First-principles data

Calculations on Ge3Si9N16 (space group P-6) with r2SCAN yield a rigidity modulus of 119 GPa and an elastic modulus (E) of 306 GPa.

With r2SCAN, we obtain for In34WN36 (space group P3) a rigidity modulus of 54 GPa and an elastic modulus (E) of 143 GPa.